Simulation summary

SiC in P6_3mc, one S atom replacing one Si atom at the (4,2)-type single Shockley SF on (0001), 6H polytype, Zhdanov stacking sequence running towards the silicon face, in the 0 charge state | PBEsol on r2SCAN geometries (remark: not checked against measurements; a lower structure may be missing) | segregation energy (on the site nearest the fault plane, negative if bound) -0.077 eV
substitutional W on one Si site 2.7 Å below the Si-terminated IrSi(011) surface, b < a < c setting | BEEF-vdW on rescaled rev-vdW-DF2 geometries (remark: the same calculation in rev-vdW-DF2 missed its lab check on pure metals; a whole plane shifted sideways, so it may depend on the slab's size; reference state: a whole plane shifted sideways, so it may depend on the slab's size) | segregation energy (from the like site 4.5 Å deep, negative if this site is favored) -0.26 eV
GaSb in F-43m, In substituting for Ga at the (110) antiphase boundary, q = 0 | PBEsol on rescaled r2SCAN geometries (VASP) (remark: not checked against measurements) | segregation energy (on the site nearest the fault plane, negative if bound) 0.052 eV | segregation energy (on the lowest site near the fault, negative if bound) -0.004 eV
Al in Fm-3m, Al vacancy at the unstable stacking fault for 1/6[11-2](111) slip | PBEsol on r2SCAN geometries (remark: not checked against measurements) | segregation energy (on the site nearest the fault plane, negative if bound) -0.035 eV
Zr in P6_3/mmc, Ni solute atom at an Zr lattice site near the I2 SF on (0001) | RPBE on r2SCAN geometries (remark: not checked against measurements; a lower structure may be missing) | segregation energy (on the site nearest the fault plane, negative if bound) -0.033 eV | segregation energy (on the lowest site near the fault, negative if bound) -0.131 eV
Pt in Fm-3m, Te_Pt at the (111) intrinsic stacking fault | r²SCAN (remark: not checked against measurements) | segregation energy (on the site nearest the fault plane, negative if bound) -0.297 eV
Rh in Fm-3m, Rh vacancy at the unstable stacking fault for 1/6[11-2](111) slip | PBEsol on r2SCAN geometries (remark: not checked against measurements) | segregation energy (on the site nearest the fault plane, negative if bound) -0.162 eV
BN in F-43m, As on N's site at the intrinsic stacking fault on (111), charge 0 | PBEsol on r2SCAN geometries (remark: not checked against measurements) | segregation energy (on the site nearest the fault plane, negative if bound) -0.242 eV
InAs in F-43m, Sb substituting for As at the (110) antiphase boundary, laterally displaced from the ideal structure, net charge 0 e (e > 0) | PBEsol on r2SCAN geometries (remark: not checked against measurements; the reference site may not be converged) | segregation energy (on the site nearest the fault plane, negative if bound) -0.159 eV
Ir in Fm-3m, Te on Ir's site at the intrinsic stacking fault on (111) | PBEsol on r2SCAN geometries (remark: not checked against measurements) | segregation energy (on the site nearest the fault plane, negative if bound) -0.309 eV
Ru in P6_3/mmc, substitutional As on the Ru site at the maximum of the generalized stacking fault energy (GSFE) curve for 1/3[1-100] slip on the (0001) plane | r²SCAN (remark: not checked against measurements; the reference site may not be converged) | segregation energy (on the site nearest the fault plane, negative if bound) -0.719 eV | change in the fault energy per 1% of sites (estimated for a dilute random solution) -30.2 mJ/m²
Ag in Fm-3m, As_Ag at the (111) intrinsic stacking fault | PBEsol on rescaled r2SCAN geometries (VASP) (remark: not checked against measurements) | segregation energy (on the site nearest the fault plane, negative if bound) -0.073 eV
NbSi2(10-12) slab with one As atom substituted at the Nb site 1.2 Å below its Si-terminated surface, optimized geometry has As off its nominal site | BEEF-vdW on rescaled rev-vdW-DF2 geometries (remark: the same calculation in rev-vdW-DF2 missed its lab check on pure metals; metastable, as a structure with a displaced host atom lies lower; reference state: metastable, as a structure with a displaced host atom lies lower) | segregation energy (from the like site 4.1 Å deep, negative if this site is favored) -2.00 eV
AlN in P6_3mc, boron replacing aluminum at the prismatic stacking fault on the (11-20) plane, shift vector 1/2[1-101], supercell charge 0 | r²SCAN (remark: not checked against measurements) | segregation energy (on the site nearest the fault plane, negative if bound) -0.085 eV | segregation energy (on the lowest site near the fault, negative if bound) -0.262 eV
Si in Fd-3m, substitutional Al solute on the Si site at a coherent (111) twin boundary, q = -1 | HSE06 on r2SCAN geometries (VASP) (remark: not checked against measurements) | segregation energy (on the site nearest the fault plane, negative if bound) -0.028 eV
ZnTe in F-43m, Se on Te's site at the coherent twin boundary on (111), a rotation twin, charge 0 | HSE06 on r2SCAN geometries (remark: not checked against measurements) | segregation energy (on the site nearest the fault plane, negative if bound) 0.004 eV | segregation energy (on the lowest site near the fault, negative if bound) 0.001 eV
ZnO in P6_3mc, lithium on a zinc site at an I1-type (0001) stacking fault, q = -1 | HSE06 on r2SCAN geometries (remark: not checked against measurements) | segregation energy (on the site nearest the fault plane, negative if bound, from the side of the polar fault on which the guest's energy is lower) 0.071 eV | segregation energy (on the lowest site near the fault, negative if bound, from the side of the polar fault on which the guest's energy is lower) -0.006 eV
Cu in Fm-3m, Ga_Cu at the (111) intrinsic stacking fault | r²SCAN (remark: not checked against measurements) | segregation energy (on the site nearest the fault plane, negative if bound) -0.065 eV
In in place of one Al atom 1.1 Å below the Al-terminated Al3Ti(110) surface | BEEF-vdW on rescaled rev-vdW-DF2 geometries (remark: the same calculation in rev-vdW-DF2 missed its lab check on pure metals; reference state: not fully relaxed) | segregation energy (from the like site 4.0 Å deep, negative if this site is favored) -0.45 eV
GaN in P63mc, S on N's site at the I1 stacking fault on (0001), charge +1 | HSE06 on r2SCAN geometries (remark: not checked against measurements) | segregation energy (on the site nearest the fault plane, negative if bound, from the side of the polar fault on which the guest's energy is lower) 0.016 eV | segregation energy (on the lowest site near the fault, negative if bound, from the side of the polar fault on which the guest's energy is lower) -0.027 eV
single Cu-for-Si substitution 3.1 Å beneath the terminating Ni layer of δ-Ni2Si(100), b < a < c setting | rev-vdW-DF2 (remark: this method missed its lab check on pure metals) | segregation energy (from the like site 3.5 Å deep, negative if this site is favored) 0.18 eV
NiAl in Pm-3m, Ni vacancy at the antiphase boundary on (110), with a shift of 1/2[1-11], after sliding sideways from the ideal structure | PBEsol on r2SCAN geometries (remark: not checked against measurements; the reference site may not be converged) | segregation energy (on the site nearest the fault plane, negative if bound) 0.386 eV | segregation energy (on the lowest site near the fault, negative if bound) -0.038 eV
CdS in P63mc, Br on S's site at the I2 stacking fault on (0001), charge +1 | HSE06 on r2SCAN geometries (remark: not checked against measurements) | segregation energy (on the site nearest the fault plane, negative if bound, from the side of the polar fault on which the guest's energy is lower) 0.020 eV | segregation energy (on the lowest site near the fault, negative if bound, from the side of the polar fault on which the guest's energy is lower) 0.000 eV
Co/Si-terminated CoSi(100) with one Co atom 0.9 Å below the surface replaced by Ni | r2SCAN+rVV10 on rescaled rev-vdW-DF2 geometries (remark: the same calculation in rev-vdW-DF2 missed its lab check on pure metals; the slab may have a lower magnetic state) | segregation energy (from the like site 4.3 Å deep, negative if this site is favored) -0.07 eV
RuAl in Pm-3m, Zr substituting for Ru at the (110) antiphase boundary, R = 1/2[1-11], after in-plane sliding away from the ideal structure | RPBE on r2SCAN geometries (remark: not checked against measurements) | segregation energy (on the site nearest the fault plane, negative if bound) 0.030 eV | segregation energy (on the lowest site near the fault, negative if bound) -0.028 eV
Au in Fm-3m, substitutional Rh on the Au site at the maximum of the generalized stacking fault energy (GSFE) curve for 1/6[11-2] slip on the (111) plane | PBEsol on r2SCAN geometries (remark: not checked against measurements) | segregation energy (on the site nearest the fault plane, negative if bound) 0.132 eV | segregation energy (on the lowest site near the fault, negative if bound) 0.012 eV
CdTe in F-43m, Ca on Cd's site at the intrinsic stacking fault on (111), charge 0 | PBEsol on r2SCAN geometries (remark: not checked against measurements) | segregation energy (on the site nearest the fault plane, negative if bound) -0.045 eV
AlAs in F-43m, interstitial Li at the (110) antiphase boundary, laterally displaced from the ideal structure, net charge +1 e (e > 0) | HSE06 on r2SCAN geometries (remark: not checked against measurements) | segregation energy (on the lowest site in the fault, negative if bound) 0.078 eV | segregation energy (on the lowest site near the fault, negative if bound) -0.015 eV
InP in F-43m, Tl_In at the (111) intrinsic stacking fault, q = 0 | HSE06 on r2SCAN geometries (VASP) (remark: not checked against measurements) | segregation energy (on the site nearest the fault plane, negative if bound) 0.008 eV | segregation energy (on the lowest site near the fault, negative if bound) 0.000 eV
Ge in Fd-3m, N_Ge at the (111) intrinsic stacking fault, charge state 0, with its electron or hole retained, as under heavy doping | HSE06 on r2SCAN geometries (VASP) (remark: not checked against measurements; the cell has little or no gap) | segregation energy (on the site nearest the fault plane, negative if bound) -0.061 eV
ScSi(010) slab with one Ni atom substituted at the Si site 2.1 Å below its Sc-terminated surface, axes c < a < b | BEEF-vdW on rescaled rev-vdW-DF2 geometries (remark: the same calculation in rev-vdW-DF2 missed its lab check on pure metals; reference state: run without spin, though it may be magnetic) | segregation energy (from the like site 5.4 Å deep, negative if this site is favored) -0.23 eV
Nb in Im-3m, substitutional Re on the Nb site at the maximum of the generalized stacking fault energy (GSFE) curve for 1/2[1-11] slip on the (110) plane | PBEsol on r2SCAN geometries (remark: not checked against measurements) | segregation energy (on the site nearest the fault plane, negative if bound) 0.352 eV | segregation energy (on the lowest site near the fault, negative if bound) -0.004 eV